According to DFT (r2SCAN), CeAm2N3 (Immm) has a saturation magnetic polarisation J_s of 1.58 T and a spin polarization at E_F of 94 %.
At the r2SCAN+U level, F5Fe6O7 (P1) shows a saturation magnetic polarisation J_s of 0.060 T.
According to r2SCAN+U, Mn3O24P6V (R3) has a saturation magnetic polarisation J_s of 0.057 T and a spin polarization at E_F of 91 %.
According to r2SCAN+U, Ba2Cl2Cu3O4 (I4/mmm) has a saturation magnetic polarisation J_s of 0.055 T.
At the DFT (r2SCAN) level, Ni2Pd8Zn (C2/m) shows a saturation magnetic polarisation J_s of 0.29 T and a spin polarization at E_F of -62 %.
According to r2SCAN+U+rVV10, Br12Ca5Mn (C2/m) has a saturation magnetic polarisation J_s of 0.10 T.
According to r2SCAN+rVV10, C15H15CuN2O6P (P-1) has a saturation magnetic polarisation J_s of 0.031 T.
At the r2SCAN+U level, AgCuO4Ru (Imma) shows a saturation magnetic polarisation J_s of 0.27 T.
According to r2SCAN+rVV10, Br6KPaTl (P-31c) has a saturation magnetic polarisation J_s of 0.033 T.
At the r2SCAN+rVV10 level, Cu2Rb2Te4V (C222) shows a saturation magnetic polarisation J_s of 0.043 T and a spin polarization at E_F of 100 %.
According to DFT (r2SCAN), Al3MnY2 (R-3m) has a saturation magnetic polarisation J_s of 0.34 T and a spin polarization at E_F of 35 %.
According to r2SCAN+U, F10NaV3 (C2/c) has a saturation magnetic polarisation J_s of 0.37 T.
At the DFT (r2SCAN) level, Fe7Hf4Si6 (Im-3m) shows a saturation magnetic polarisation J_s of 0.28 T and a spin polarization at E_F of -56 %.
According to DFT (r2SCAN), AlGaY2 (P21/m) has a saturation magnetic polarisation J_s of 0.063 T and a spin polarization at E_F of 37 %.
At the r2SCAN+U+rVV10 level, Cl8CsFe2Zn (C2/m) shows a saturation magnetic polarisation J_s of 0.32 T and a spin polarization at E_F of -100 %.
According to r2SCAN+rVV10, Ba4AuGa (P4/mmm) has a saturation magnetic polarisation J_s of 0.046 T and a spin polarization at E_F of -24 %.
At the r2SCAN+rVV10 level, K3NpV2Se6 (C2/m) shows a saturation magnetic polarisation J_s of 0.31 T and a spin polarization at E_F of 100 %.
According to r2SCAN+rVV10, Np2Rb3S6U (C2/m) has a saturation magnetic polarisation J_s of 0.37 T.
At the r2SCAN+U level, BaF7Fe2 (P21/c) shows a saturation magnetic polarisation J_s of 0.086 T.
According to r2SCAN+U, CrLuO4 (I4122) has a saturation magnetic polarisation J_s of 0.15 T.
At the DFT (r2SCAN) level, Al2BCo2La (P4/mmm) shows a saturation magnetic polarisation J_s of 0.20 T and a spin polarization at E_F of 25 %.
According to DFT (r2SCAN), LaMg4Sr3 (P4/mmm) has a saturation magnetic polarisation J_s of 0.018 T and a spin polarization at E_F of 2 %.
At the DFT (r2SCAN) level, Ca5Rh2Sb (I4/mcm) shows a saturation magnetic polarisation J_s of 0.026 T and a spin polarization at E_F of 15 %.
According to r2SCAN+rVV10, Sr6As2PSe (P21/c) has a saturation magnetic polarisation J_s of 0.034 T and a spin polarization at E_F of 89 %.
According to r2SCAN+U, Ag7F12Fe (R-3) has a saturation magnetic polarisation J_s of 0.12 T and a spin polarization at E_F of 99 %.
According to r2SCAN+rVV10, La2PaS6Tl2 (C2/m) has a saturation magnetic polarisation J_s of 0.035 T.
At the DFT (r2SCAN) level, MgS8V4 (P-1) shows a saturation magnetic polarisation J_s of 0.29 T.
At the r2SCAN+U+rVV10 level, Ag2Cl6K2Ni (C2/m) shows a saturation magnetic polarisation J_s of 0.076 T.
At the DFT (r2SCAN) level, YMnPt6 (P4/mmm) shows a saturation magnetic polarisation J_s of 0.43 T and a spin polarization at E_F of 7 %.
According to r2SCAN+U, MgTaMoO6 (P42nm) has a saturation magnetic polarisation J_s of 0.12 T.
According to DFT (r2SCAN), Eu2H5Ir (I4mm) has a saturation magnetic polarisation J_s of 1.55 T.
At the DFT (r2SCAN) level, AuNiPd14 (Amm2) shows a saturation magnetic polarisation J_s of 0.30 T and a spin polarization at E_F of -74 %.